Ca2Au5Al2 [P4/mmm] | PET-OMAD-S (machine-learned potential) | G_Hill 9.66 GPa | Hill Young's modulus E_H 27.88 GPa | second-order elastic constant C11 97.11 GPa | second-order elastic constant C12 60.66 GPa | second-order elastic constant C13 79.57 GPa | second-order elastic constant C33 107.2 GPa